Simulation summary

r2SCAN meta-GGA gives Zr3CdO (space group Pm-3m) a density of 7.41 g cm⁻³, a ΔE vs. competing phases of 85 meV/atom and a density of states at the Fermi level of 0.98 per eV per atom.
r2SCAN meta-GGA predicts that LiIn3AlGeSb3 (space group Cm) has a density of 5.16 g cm⁻³, a ΔE vs. competing phases of 31 meV/atom and a cohesive energy per atom of 2.90 eV/atom.
r2SCAN meta-GGA gives Y4Si3H4Br4F10 (space group P-1) a density of 3.57 g cm⁻³, a ΔE vs. competing phases of 67 meV/atom and a cohesive energy per atom of 4.81 eV/atom.
r2SCAN meta-GGA predicts that Mo3C2 (space group Pmn2_1) has a density of 8.88 g cm⁻³, a ΔE vs. competing phases of 108 meV/atom, a cohesive energy per atom of 6.46 eV/atom and a density of states at the Fermi level of 0.55 per eV per atom.
r2SCAN+rVV10 predicts that RbInTe2 (space group I4/mcm) has a density of 5.27 g cm⁻³, a ΔE vs. competing phases of -85 meV/atom and a cohesive energy per atom of 3.02 eV/atom.
r2SCAN meta-GGA predicts that AuScO2 (space group R-3m) has a density of 8.24 g cm⁻³, a ΔE vs. competing phases of 18 meV/atom and a cohesive energy per atom of 5.71 eV/atom.
r2SCAN meta-GGA predicts that Ga3GeO6 (space group Ia-3) has a density of 6.04 g cm⁻³, a ΔE vs. competing phases of 229 meV/atom, a cohesive energy per atom of 4.69 eV/atom and a density of states at the Fermi level of 0.17 per eV per atom.
r2SCAN meta-GGA predicts that FeSi2 (space group Cmce) has a density of 5.08 g cm⁻³, a ΔE vs. competing phases of -100 meV/atom and a cohesive energy per atom of 4.95 eV/atom. In experiments on FeSi2 (Cmce), the density is 4.94 g/cm³ (298 K, X-ray density).
r2SCAN meta-GGA predicts that LiTi5C4O2 (space group P-3m1) has a density of 4.60 g cm⁻³, a ΔE vs. competing phases of -1 meV/atom, a cohesive energy per atom of 6.73 eV/atom and a density of states at the Fermi level of 0.10 per eV per atom.
r2SCAN meta-GGA gives FePd (space group I4_1/amd) a density of 9.79 g cm⁻³, a ΔE vs. competing phases of 53 meV/atom, a cohesive energy per atom of 4.44 eV/atom and a density of states at the Fermi level of 0.99 per eV per atom.
r2SCAN meta-GGA gives Ba4ZrSb4 (space group P-1) a density of 4.78 g cm⁻³, a ΔE vs. competing phases of 49 meV/atom and a cohesive energy per atom of 3.84 eV/atom.
r2SCAN+U predicts that HgNiMn2O6 (space group R-3) has a density of 7.26 g cm⁻³.
r2SCAN+rVV10 gives ordered Sn0.5Ge0.5Te (space group Pmc2_1) a density of 6.13 g cm⁻³, a ΔE vs. competing phases of 44 meV/atom and a cohesive energy per atom of 3.27 eV/atom.
r2SCAN meta-GGA predicts that Ti3MoC4 (space group P6_3/mmc) has a density of 5.91 g cm⁻³, a ΔE vs. competing phases of -1 meV/atom, a cohesive energy per atom of 7.08 eV/atom and a density of states at the Fermi level of 0.06 per eV per atom.
r2SCAN meta-GGA predicts that ScNb4B6P2 (space group P-6m2) has a density of 6.13 g cm⁻³, a ΔE vs. competing phases of 34 meV/atom, a cohesive energy per atom of 6.60 eV/atom and a density of states at the Fermi level of 0.24 per eV per atom.
r2SCAN meta-GGA predicts that W3Be4C5 (space group P-6m2) has a density of 10.60 g cm⁻³, a ΔE vs. competing phases of 18 meV/atom, a cohesive energy per atom of 6.65 eV/atom and a density of states at the Fermi level of 0.07 per eV per atom.
r2SCAN meta-GGA gives Ti2Fe7Al2Si (space group Immm) a density of 6.77 g cm⁻³, a ΔE vs. competing phases of 110 meV/atom, a cohesive energy per atom of 4.74 eV/atom and a density of states at the Fermi level of 0.18 per eV per atom.
r2SCAN meta-GGA predicts that Bi4GeO7Te (space group Pmc2_1) has a density of 8.64 g cm⁻³, a ΔE vs. competing phases of 20 meV/atom and a cohesive energy per atom of 4.00 eV/atom.
r2SCAN meta-GGA predicts that La2Pd10PtGa3Th4O10 (space group Cmcm) has a density of 9.96 g cm⁻³, a ΔE vs. competing phases of 68 meV/atom, a cohesive energy per atom of 6.15 eV/atom and a density of states at the Fermi level of 0.21 per eV per atom.
r2SCAN+rVV10 gives CaGa2Si2As2 (space group R-3m) a density of 4.19 g cm⁻³, a ΔE vs. competing phases of 9 meV/atom and a cohesive energy per atom of 3.98 eV/atom.
r2SCAN+rVV10 gives CdAl30SiSb32 (space group P-42m) a density of 4.29 g cm⁻³, a ΔE vs. competing phases of 27 meV/atom, a cohesive energy per atom of 3.45 eV/atom and a density of states at the Fermi level of 0.13 per eV per atom.
r2SCAN meta-GGA gives Y2BeSi3 (space group P6/mmm) a density of 4.16 g cm⁻³, a ΔE vs. competing phases of 14 meV/atom, a cohesive energy per atom of 5.05 eV/atom and a density of states at the Fermi level of 0.24 per eV per atom.
r2SCAN meta-GGA gives CoAl3O6 (space group R3) a density of 4.61 g cm⁻³, a ΔE vs. competing phases of 24 meV/atom and a cohesive energy per atom of 6.03 eV/atom.
r2SCAN meta-GGA predicts that Ce2CdN2Se2 (space group P4_2/nmc) has a density of 6.57 g cm⁻³, a ΔE vs. competing phases of 18 meV/atom and a cohesive energy per atom of 4.94 eV/atom.
r2SCAN+rVV10 gives Ca3SnTe4 (space group Pm-3m) a density of 4.87 g cm⁻³, a ΔE vs. competing phases of 6 meV/atom and a cohesive energy per atom of 4.03 eV/atom.
r2SCAN+rVV10 gives CaY2Bi2Te3 (space group P4/nmm) a density of 7.04 g cm⁻³, a ΔE vs. competing phases of 27 meV/atom, a cohesive energy per atom of 4.30 eV/atom and a density of states at the Fermi level of 0.10 per eV per atom.
r2SCAN meta-GGA gives AlHf5N8 (space group F-43m) a density of 9.61 g cm⁻³, a ΔE vs. competing phases of 185 meV/atom, a cohesive energy per atom of 6.88 eV/atom and a density of states at the Fermi level of 0.39 per eV per atom.
r2SCAN meta-GGA predicts that ScWO4 (space group C2/m) has a density of 7.04 g cm⁻³, a ΔE vs. competing phases of 26 meV/atom and a cohesive energy per atom of 6.80 eV/atom.
r2SCAN meta-GGA gives ZnSbAsO6 (space group P4_2nm) a density of 6.36 g cm⁻³, a ΔE vs. competing phases of 55 meV/atom and a cohesive energy per atom of 4.11 eV/atom.
r2SCAN meta-GGA predicts that Cr3ReB8 (space group Pm) has a density of 7.38 g cm⁻³, a ΔE vs. competing phases of 68 meV/atom, a cohesive energy per atom of 5.94 eV/atom and a density of states at the Fermi level of 0.28 per eV per atom.
r2SCAN meta-GGA gives ZrCu (space group P4/nmm) a density of 7.42 g cm⁻³, a ΔE vs. competing phases of 40 meV/atom, a cohesive energy per atom of 4.92 eV/atom and a density of states at the Fermi level of 0.59 per eV per atom. In experiments on ZrCu (amorphous), the density is 7.404 g/cm³.
r2SCAN+rVV10 gives ordered ZnTe0.75Se0.25 (space group P-43m) a density of 5.62 g cm⁻³, a ΔE vs. competing phases of 17 meV/atom and a cohesive energy per atom of 2.69 eV/atom.